With HSE06 ΔSCF on r2SCAN geometries, we obtain for the complex formed by In replacing Cd and a vacancy on the Cd sublattice in cadmium(II) telluride (CdTe) (charge -1, atom: Te with 1 In at 2.77 Å and 2 Cd at 2.83 Å, 2.6 Å from the defect) (remark: such values missed their lab check, which had only other elements) a core-level Te 3d binding-energy shift (relative to the perfect crystal) of -0.32 eV.